Within transition-state theory on r²SCAN+rVV10, the reaction HfCl4 → HfCl3* + Cl* at a full inhibitor layer of ethanol (bound by EtOH → C2H5O* + ½ H2; 5.7 per nm²) on clean Ru(0001) surface (1.57 nm² periodic slab, gas held at 10 Pa) (remark: not checked against measurements; a higher saddle may lie on the way; from a constrained structure, not a true saddle; the inhibitors move aside, over an unknown barrier; the top may be a constrained point on the way into the layer; with estimated vibrations) is found to have a log10 A (s⁻¹), reaction from the adsorbed state, 250 °C of 12.1 and a log10 of the rate constant from the adsorbed state in s⁻¹ at 250 °C of 8.2.